First-principles data

compound; symmetry; theory; offset of the lowest direct gap above the band gap computed with DD-r²SCANH [eV]
delta1-lithium zinc orthophosphate; -; DD-r2SCANH with spin-orbit coupling; 0.00
GeN4SiZn2; P21; DD-r2SCANH with spin-orbit coupling; 0.00
Ga5As3Se3; Pmm2; DD-r2SCANH with spin-orbit coupling; 0.00
rosiaite-type calcium metaantimonate; -; DD-r2SCANH with spin-orbit coupling; 0.30
CCs3FO3; R-3c; DD-r2SCANH with spin-orbit coupling; 0.00
AlGa2Te3; C2/m; DD-r2SCANH with spin-orbit coupling; 0.05
Ba2S4Sn; P21/c; DD-r2SCANH with spin-orbit coupling; 0.00
GaO6Sc3; Cmc21; DD-r2SCANH with spin-orbit coupling; 0.12